First-principles data

Within transition-state theory on HSE06-D3(BJ)//r²SCAN+rVV10, the reaction O-Si(OMe)3* + H2O → O-Si(OH)(OMe)2* + MeOH (co-reactant's ligand exchange; following O-H* + Si(OMe)4 → O-Si(OMe)3* + MeOH; the grafted Si is bonded to one O of the surface) on amorphous SiO2 with 4.1 OH/nm² (1.45 nm² cell) (remark: r2SCAN+rVV10 missed its lab check on barriers; a higher saddle may lie on the way; one patch of a glass that a learned potential made) is found to have a log10 of the rate of crossing the barrier in s⁻¹ (from the gas at 1 Torr, per free site, 100 °C) of -7.3, a log10 of the rate of crossing the barrier in s⁻¹ (from the gas at 1 Torr, per free site, 200 °C) of -5.6, a log10 of the rate of crossing the barrier in s⁻¹ (from the gas at 1 Torr, per free site, 300 °C) of -4.5, a log10 of the rate of crossing the barrier in s⁻¹ (from the gas at 1 Torr, per free site, 400 °C) of -3.7, a log10 of the rate constant of crossing the barrier in s⁻¹ (from the adsorbed state, 100 °C) of -2.5 and a log10 of the rate constant of crossing the barrier in s⁻¹ (from the adsorbed state, 200 °C) of 0.3.